When YTlSSe (P6̄m2) is calculated with WC, the mean atomic volume is 26 Å^3/atom. We ran HSE06 on CTiV (P3m1) (3/3 superlattice) and found that its calculated band gap E_g is 0.0 eV. When LuScIn₄S₈ (C2/m) is calculated with HISS, the calculated band gap E_g is 0.0 eV. We ran r2SCAN on ordered Zr₀.₅Ti₀.₅Ta₅ (C2/m) and found that its v_L (polycrystal) is 4.140 km/s, its polycrystalline shear wave velocity is 1.940 km/s and its Debye temperature from elastic constants is 246.7 K.